Computed values

amorphous Al61Si26Ta13 oxide | r²SCAN+rVV10 (remark: a learned potential made the glass) | specific heat capacity in the harmonic approximation at 100 K 0.191 J/(g K) | specific heat capacity in the harmonic approximation at 150 K 0.317 J/(g K) | specific heat capacity in the harmonic approximation at 200 K 0.426 J/(g K) | specific heat capacity in the harmonic approximation at 250 K 0.515 J/(g K) | specific heat capacity in the harmonic approximation at 300 K 0.587 J/(g K) | specific heat capacity in the harmonic approximation at 400 K 0.688 J/(g K)
a-HfO$_{2}$-Sc$_{2}$O$_{3}$-Ta$_{2}$O$_{5}$ (molar ratio 90.7:6:3.3) | r²SCAN+rVV10 (remark: a learned potential made the glass) | gravimetric density 8.935 g/cm3 | modulus of elasticity 146.534 GPa | average cation coordination number 6.399 | mean bond distance 2.104 Å | formation energy relative to the pure elements -3.697 eV/atom
a-Al$_{42.86}$N$_{14.29}$O$_{42.86}$, $\mathrm{N_{i}}$ defect, site-averaged, E$_{F}$ at the VBM, chemical potential referenced to molecular N$_{2}$ | r2SCAN (remark: the same calculation in HSE06 failed its lab check in oxides; a learned potential made the glass) | formation energy of the defect with charge +1 2.09 eV | formation energy of the defect with charge 0 3.10 eV | formation energy of the defect with charge -1 4.72 eV | formation energy of the defect with charge -2 7.14 eV | formation energy of the defect with charge -3 9.26 eV
amorphous Si75Y25 oxynitride with 40% N | r²SCAN+rVV10 (remark: a learned potential made the glass) | ⟨Z*⟩ of N -2.31 e | ⟨Z*⟩ of O -1.98 e | ⟨Z*⟩ of Si 3.17 e | ⟨Z*⟩ of Y 3.65 e